r²SCAN gives Ta2V3Os (P63/mmc) a bulk elastic modulus of 247 GPa.
r²SCAN predicts that tetragonal calcium sulfide CaS<sub>3</sub> (P-42<sub>1</sub>m) has a calculated band gap of 1.89 eV.